Computed values

| Formula | Symmetry | Theory | Remark | Density of states within about 0.2 eV of the Fermi level [states/eV per atom] |
|---|---|---|---|---|
| MgLaY | I4mm | BEEF-vdW | doubtful: the average over energy may be far from the value at the Fermi level itself, and can even change the other way | 1.363 |